gas-phase reaction BH2(OH) → BH2 + OH / PBE0-D3(BJ) / d(B-O) to the leaving ligand in the reactant: 1.348 Å / cumulative Wiberg-Mayer bond order of the leaving ligand to the remaining fragment: 1.30 / compliance-based force constant of the bond that breaks: 685 N/m / sum of Bader atomic charges over the leaving ligand in the reactant: -0.78 e / unrelaxed electronic dissociation energy: 647 kJ mol⁻¹
gas-phase reaction B(OMe)3 → B(OMe)2 + OMe / PBE0-D3(BJ) / d(B-O) to the leaving ligand in the reactant: 1.363 Å / cumulative Wiberg-Mayer bond order of the leaving ligand to the remaining fragment: 1.07 / compliance-based force constant of the bond that breaks: 614 N/m / sum of Bader atomic charges over the leaving ligand in the reactant: -0.79 e / unrelaxed electronic dissociation energy: 566 kJ mol⁻¹
gas-phase reaction BCl3(thf) → BCl3 + THF, thf: tetrahydrofuran / PBE0-D3(BJ) / d(B-O) to the leaving ligand in the reactant: 1.574 Å / cumulative Wiberg-Mayer bond order of the leaving ligand to the remaining fragment: 0.63 / compliance-based force constant of the bond that breaks: 162 N/m / sum of Bader atomic charges over the leaving ligand in the reactant: 0.04 e / unrelaxed electronic dissociation energy: 190 kJ mol⁻¹
gas-phase reaction BCl(OiPr)2 → BCl(OiPr) + OiPr / PBE0-D3(BJ) / d(B-O) to the leaving ligand in the reactant: 1.349 Å / cumulative Wiberg-Mayer bond order of the leaving ligand to the remaining fragment: 1.13 / compliance-based force constant of the bond that breaks: 633 N/m / sum of Bader atomic charges over the leaving ligand in the reactant: -0.78 e / unrelaxed electronic dissociation energy: 570 kJ mol⁻¹
gas-phase reaction BH3(OH2) → BH3 + H2O / PBE0-D3(BJ) / d(B-O) to the leaving ligand in the reactant: 1.691 Å / cumulative Wiberg-Mayer bond order of the leaving ligand to the remaining fragment: 0.56 / compliance-based force constant of the bond that breaks: 99 N/m / sum of Bader atomic charges over the leaving ligand in the reactant: 0.06 e / unrelaxed electronic dissociation energy: 111 kJ mol⁻¹
gas-phase reaction B(NMe2)2(OH) → B(NMe2)2 + OH / PBE0-D3(BJ) / d(B-O) to the leaving ligand in the reactant: 1.388 Å / cumulative Wiberg-Mayer bond order of the leaving ligand to the remaining fragment: 1.05 / compliance-based force constant of the bond that breaks: 541 N/m / sum of Bader atomic charges over the leaving ligand in the reactant: -0.81 e / unrelaxed electronic dissociation energy: 592 kJ mol⁻¹